Formula & Space group & System & Theory & Volume [Å³/atom] \\
\hline
Zn$_3$CuTe$_4$ & P$\bar{4}$3m, #215 & - & DFT-r2SCAN & 28 \\
Sn$_3$S$_4$Se$_2$ & C2/m, #12 & under uniaxial strain of -3% in the [010] direction & DFT (LDA) & 22 \\